DFT (r2SCAN) predicts that a (11-20)-oriented surface of magnesium mercury iodide MgHgI2 [R-3m, no. 166] (film thickness 6.1 Å) has a mean nearest-neighbour distance of 2.919 Å, a separation of the film's two opposite outermost atomic planes of 4.460 Å and a minimum interatomic distance of 2.686 Å.
HSE06+D3 gives a sheet of titanium platinum selenide TiPtSe4 [C2/m, no. 12] (2-layer) a mean nearest-neighbour distance of 2.465 Å, a geometric thickness (center to center of the outermost atoms) of 9.485 Å and an average layer-to-layer distance of 6.143 Å.
DFT (r2SCAN) predicts that the (100) surface of LaPd7As2 [I4/mmm] (6.2 Å film) has a mean nearest-neighbour distance of 2.558 Å, a separation of the film's two opposite outermost atomic planes of 4.406 Å and a minimum interatomic distance of 2.441 Å.
hybrid DFT (HSE06) gives a (101)-oriented surface of Zn2GeTe4 [I-42m, no. 121] (film thickness 5.3 Å) a mean nearest-neighbour distance of 2.566 Å, a separation of the film's two opposite outermost atomic planes of 4.105 Å and a minimum interatomic distance of 2.550 Å.
DFT (PBEsol) predicts that the (110) surface of Zr2Pd2AlSb [I-42d] (4.4 Å film) has a mean nearest-neighbour distance of 2.581 Å, a separation of the film's two opposite outermost atomic planes of 2.531 Å and a minimum interatomic distance of 2.519 Å.
DFT (r2SCAN) gives a (0001)-oriented surface of hexagonal niobium disilicide (film thickness 11.0 Å) a mean nearest-neighbour distance of 2.578 Å, a separation of the film's two opposite outermost atomic planes of 8.839 Å and a minimum interatomic distance of 2.551 Å.
hybrid DFT (HSE06) predicts that the (11-20) surface of alpha-Ga2O3 [R-3c] (5.0 Å film) has a mean nearest-neighbour distance of 1.873 Å, a separation of the film's two opposite outermost atomic planes of 4.323 Å and a minimum interatomic distance of 1.802 Å.
DFT (r2SCAN) gives a (11-20)-oriented surface of barium hafnium phosphide BaHfP2 [R-3m, no. 166] (film thickness 3.9 Å) a mean nearest-neighbour distance of 2.673 Å, a separation of the film's two opposite outermost atomic planes of 2.557 Å and a minimum interatomic distance of 2.501 Å.
hybrid DFT (HSE06) predicts that a (001)-oriented surface of sodium copper zirconium sulfide Na2Cu2ZrS4 [C2/m, no. 12] (film thickness 6.5 Å) has a mean nearest-neighbour distance of 2.450 Å, a separation of the film's two opposite outermost atomic planes of 4.781 Å and a minimum interatomic distance of 2.293 Å.
DFT (r2SCAN) predicts that a (110)-oriented surface of scandium platinum silicide ScPt2Si [Cmcm, no. 63] (film thickness 6.9 Å) has a mean nearest-neighbour distance of 2.506 Å, a separation of the film's two opposite outermost atomic planes of 5.516 Å and a minimum interatomic distance of 2.360 Å.
hybrid DFT (HSE06) gives the (001) surface of LiCrGe2O6 [C2/c] (5.1 Å film) a mean nearest-neighbour distance of 1.750 Å, a separation of the film's two opposite outermost atomic planes of 4.630 Å and a minimum interatomic distance of 1.678 Å.
DFT (PBEsol) gives a (10-10)-oriented surface of Ce-Pd-In compound CePd2In [P63/mmc, no. 194] (film thickness 4.0 Å) a mean nearest-neighbour distance of 2.670 Å, a separation of the film's two opposite outermost atomic planes of 2.326 Å and a minimum interatomic distance of 2.658 Å.
DFT (r2SCAN) gives the (10-10) surface of Mg2RuGa [P63/mmc] (14.9 Å film) a mean nearest-neighbour distance of 2.606 Å, a separation of the film's two opposite outermost atomic planes of 13.48 Å and a minimum interatomic distance of 2.404 Å.
DFT (r2SCAN) gives a (010)-oriented surface of francium lead antimonide FrPbSb [C2/m, no. 12] (film thickness 9.2 Å) a mean nearest-neighbour distance of 3.229 Å, a separation of the film's two opposite outermost atomic planes of 6.807 Å and a minimum interatomic distance of 2.811 Å.
DFT (PBEsol) gives a (11-20) film of calcium niobium boride CaNbB4 (ca. 8 Å thick, outermost calcium exchanged for strontium) a mean nearest-neighbour distance of 2.001 Å, a geometric thickness (center to center of the outermost atoms) of 7.605 Å and a first-neighbor distance from a substitutional site to the film's host atoms of 2.931 Å.
DFT (r2SCAN) gives a (100)-oriented surface of cobalt titanium germanide CoTi2Ge2 [P4/mbm, no. 127] (film thickness 9.1 Å) a mean nearest-neighbour distance of 2.412 Å, a separation of the film's two opposite outermost atomic planes of 8.423 Å and a minimum interatomic distance of 2.279 Å.
DFT (PBEsol) gives a (110)-oriented surface of cesium uranium silver selenide CsUAgSe3 [Cmcm, no. 63] (film thickness 12.1 Å) a mean nearest-neighbour distance of 2.751 Å, a separation of the film's two opposite outermost atomic planes of 10.89 Å and a minimum interatomic distance of 2.492 Å.
r²SCAN+D3(BJ) predicts that a sheet of 4H(a)-tantalum(IV) selenide (number of layers: 1) has a mean nearest-neighbour distance of 2.595 Å, a geometric thickness (center to center of the outermost atoms) of 3.319 Å and an a-axis lattice constant of 3.455 Å.
DFT (r2SCAN) predicts that the (100) surface of FePtCu2 [I-4m2] (7.4 Å film) has a mean nearest-neighbour distance of 2.560 Å, a separation of the film's two opposite outermost atomic planes of 5.658 Å and a minimum interatomic distance of 2.536 Å.
hybrid DFT (HSE06) predicts that a (001)-oriented surface of calcium indium nitride Ca3InN3 [Cmcm, no. 63] (film thickness 10.0 Å) has a mean nearest-neighbour distance of 2.196 Å, a separation of the film's two opposite outermost atomic planes of 7.949 Å and a minimum interatomic distance of 2.082 Å.
DFT (r2SCAN) predicts that the (001) surface of VB3 [C2/m] (11.0 Å film) has a mean nearest-neighbour distance of 1.836 Å, a separation of the film's two opposite outermost atomic planes of 9.344 Å and a minimum interatomic distance of 1.699 Å.
DFT (r2SCAN) gives a (110)-oriented surface of Mg-Sc-Ag compound Mg4Sc3Ag [P4/mmm, no. 123] (film thickness 12.3 Å) a mean nearest-neighbour distance of 2.974 Å, a separation of the film's two opposite outermost atomic planes of 10.17 Å and a minimum interatomic distance of 2.803 Å.
DFT (r2SCAN) predicts that a (11-20)-oriented surface of Li2S (dilithium sulfide) [P63/mmc, no. 194] (film thickness 7.8 Å) has a mean nearest-neighbour distance of 2.296 Å, a separation of the film's two opposite outermost atomic planes of 5.665 Å and a minimum interatomic distance of 2.210 Å.
DFT (r2SCAN) predicts that a (001)-oriented surface of niobium cobalt germanide NbCoGe [Pnma, no. 62] (film thickness 14.2 Å) has a mean nearest-neighbour distance of 2.438 Å, a separation of the film's two opposite outermost atomic planes of 12.72 Å and a minimum interatomic distance of 2.297 Å.